Simulation summary

Fm-3m Au(110) on R-3m B(11-20), fit 3 by r2SCAN+rVV10 (remark: this method failed a lab check: work of separation) → W$_{sep}$ 2.27 J/m2
Im$\bar{3}$m Li (110)/P6$_{3}$/mcm Sc$_{5}$Si$_{3}$ (10$\bar{1}$0) by r2SCAN+rVV10 → W$_{sep}$ 1.76 J/m2, shortest interatomic distance across the interface 2.58 Å, contact potential -1.32 eV
P6$_{3}$/mmc GaS (0001)/P6$_{3}$/mmc MoS$_{2}$ (0001) by r2SCAN+rVV10 → W$_{sep}$ 0.253 J/m2, shortest interatomic distance across the interface 3.46 Å, interface dipole barrier -0.0714 eV
Ca-terminated CaSnO$_{3}$ (010) with a Cu (001) overlayer by r2SCAN+rVV10 (remark: this method failed a lab check: a work of adhesion's change between two substrates) → W$_{sep}$ 1.04 J/m2, work of adhesion (limited to the metal's work of cohesion) 1.04 J/m2, wetting angle 119 deg
Fm$\bar{3}$m Pd (111)/Pm$\bar{3}$n V$_{3}$Sb (110), lattice match 2 by r2SCAN+rVV10 → W$_{sep}$ 5.46 J/m2, shortest interatomic distance across the interface 2.45 Å, contact potential 1.43 eV
F-43m CdS(110) on P-4m2 AlInAs2(100) [zincblende (110)] by r2SCAN+rVV10 → W$_{sep}$ 1.56 J/m2, shortest interatomic distance across the interface 2.31 Å, interface dipole barrier -0.123 eV
Fm$\bar{3}$m Na$_{2}$S (110)/Pnma SnSe (100), lattice match 2 by r2SCAN+rVV10 → W$_{sep}$ 0.538 J/m2, shortest interatomic distance across the interface 2.86 Å, interface dipole barrier -0.890 eV
Fm$\bar{3}$m BaF$_{2}$ (111)/F$\bar{4}$3m AlP (110) by r2SCAN+rVV10 → W$_{sep}$ 1.11 J/m2, shortest interatomic distance across the interface 1.78 Å, interface dipole barrier -2.85 eV
P2/c NiWO$_{4}$ (010)/Cmc2$_{1}$ Si$_{2}$N$_{2}$O (010) by r2SCAN+rVV10 → W$_{sep}$ 2.28 J/m2, shortest interatomic distance across the interface 1.74 Å, interface dipole barrier -1.89 eV
P4/nmm TaMoN(001) on P42/nmc ZrO2(001) by r2SCAN+rVV10 (remark: this method failed a lab check: work of separation) → W$_{sep}$ 2.44 J/m2
Fm-3m Al(111) on Pnnm CaBr2(110) by r2SCAN+rVV10 (remark: this method failed a lab check: work of separation) → W$_{sep}$ 0.202 J/m2
P4$_{2}$/mnm SnO$_{2}$ (100)/Immm CsS (011) by r2SCAN+rVV10 → W$_{sep}$ 0.434 J/m2, shortest interatomic distance across the interface 2.93 Å, interface dipole barrier 3.05 eV
Fm$\bar{3}$m Mg$_{2}$Si (110)/Fddd RuAl$_{2}$ (111) by r2SCAN+rVV10 → W$_{sep}$ 1.86 J/m2, shortest interatomic distance across the interface 2.50 Å, interface dipole barrier -0.362 eV
Fm$\bar{3}$m MgO (100)/Pnma Sb$_{2}$Se$_{3}$ (101) by r2SCAN+rVV10 → W$_{sep}$ 0.252 J/m2, shortest interatomic distance across the interface 2.93 Å, interface dipole barrier 0.00575 eV
Fm$\bar{3}$m ScN (100)/Pna2$_{1}$ MgSiN$_{2}$ (100), lattice match 2 by r2SCAN+rVV10 → W$_{sep}$ 1.61 J/m2, shortest interatomic distance across the interface 1.84 Å, interface dipole barrier -0.875 eV
P63mc CdS(11-20) on I-42d CuAlS2(110) by r2SCAN+rVV10 → W$_{sep}$ 0.449 J/m2, shortest interatomic distance across the interface 2.24 Å, interface dipole barrier -0.515 eV
R$\bar{3}$m MgCN$_{2}$ (01$\bar{1}$2)/P2$_{1}$/c TaON (100) by r2SCAN+rVV10 → W$_{sep}$ 0.911 J/m2, shortest interatomic distance across the interface 1.97 Å, interface dipole barrier -1.38 eV
F-43m ZnTe(100) on P63mc CdS(10-10) by r2SCAN+rVV10 → W$_{sep}$ 0.428 J/m2, shortest interatomic distance across the interface 2.31 Å, interface dipole barrier -0.392 eV
Pm$\bar{3}$m ScPd$_{3}$ (100)/P4/mmm MnPt (001) by r2SCAN+rVV10 → W$_{sep}$ 4.59 J/m2, shortest interatomic distance across the interface 2.83 Å, contact potential -1.03 eV
F$\bar{4}$3m ZnS (100)/I4$_{1}$/a SrZnF$_{4}$ (001) by r2SCAN+rVV10 → W$_{sep}$ 0.949 J/m2, shortest interatomic distance across the interface 2.10 Å, interface dipole barrier 1.05 eV
Fm$\bar{3}$m CaF$_{2}$ (110)/C2/m SrBi$_{2}$O$_{4}$ (100) by r2SCAN+rVV10 → W$_{sep}$ 0.336 J/m2, shortest interatomic distance across the interface 2.56 Å, interface dipole barrier 0.236 eV
Pm$\bar{3}$m KMgF$_{3}$ (100)/P4/nmm BiOCl (001) by r2SCAN+rVV10 → W$_{sep}$ 0.409 J/m2, shortest interatomic distance across the interface 2.69 Å, interface dipole barrier 0.530 eV
Fm$\bar{3}$m Ca (111)/P6$_{3}$/mmc La (0001), lattice match 2 by r2SCAN+rVV10 → W$_{sep}$ 1.41 J/m2, shortest interatomic distance across the interface 3.91 Å, contact potential -0.0836 eV
Pnma CaSnO$_{3}$ (010)/Fm$\bar{3}$m Ba$_{2}$MgWO$_{6}$ (100) by r2SCAN+rVV10 → W$_{sep}$ 2.77 J/m2, shortest interatomic distance across the interface 2.03 Å, interface dipole barrier 2.45 eV
Fm$\bar{3}$m NaI (110)/F$\bar{4}$3m ScNiBi (110), lattice match 2 by r2SCAN+rVV10 → W$_{sep}$ 1.04 J/m2, shortest interatomic distance across the interface 2.70 Å, interface dipole barrier -1.38 eV
Aem2 Ta$_{3}$S$_{2}$ (010)/F$\bar{4}$3m ZnS (110) by r2SCAN+rVV10 (remark: this method failed a lab check: work of separation) → W$_{sep}$ 0.234 J/m2
P42/mnm MoO2(100) on Fm-3m CaS(100) by r2SCAN+rVV10 (remark: this method failed a lab check: work of separation) → W$_{sep}$ 0.606 J/m2
Fm$\bar{3}$m PbF$_{2}$ (110)/Cmcm TlI (010) by r2SCAN+rVV10 → W$_{sep}$ 0.300 J/m2, shortest interatomic distance across the interface 3.02 Å, interface dipole barrier -0.211 eV
P4$_{1}$2$_{1}$2 SiO$_{2}$ (101)/P6$_{3}$/mmc MoS$_{2}$ (0001) by r2SCAN+rVV10 → W$_{sep}$ 0.0959 J/m2, shortest interatomic distance across the interface 1.60 Å, interface dipole barrier 0.621 eV
R-3m BaGeF6(11-20) on R-3 BaSnF6(11-20) by r2SCAN+rVV10 → W$_{sep}$ 0.820 J/m2, shortest interatomic distance across the interface 2.69 Å, interface dipole barrier 0.0740 eV
R$\bar{3}$c FeBO$_{3}$ (0001)/P2$_{1}$ Te$_{2}$O$_{5}$ (100) by r2SCAN+rVV10 → W$_{sep}$ 1.51 J/m2, shortest interatomic distance across the interface 1.91 Å, interface dipole barrier -0.0696 eV
I4/mcm Ta$_{2}$B (101)/F$\bar{4}$3m BAs (110) by r2SCAN+rVV10 (remark: this method failed a lab check: work of separation) → W$_{sep}$ 3.18 J/m2